Computed values

At the PBEsol on rescaled r2SCAN geometries level, (0001) cleavage through a layer of substitutional Zr on Ru sites in Ru (P63/mmc) (3.95 Zr atoms/nm² (1 per 4 primitive surface cells), charge-neutral supercell, cleaved between atomic layers 2.13 Å apart) (remark: the same calculation in r2SCAN missed its lab check) shows an E_seg per Zr atom (bulk → relaxed cleavage surface, negative values weaken cohesion) of -1.07 eV and a relative change in relaxed work of separation with respect to the pure crystal of -11.2 %.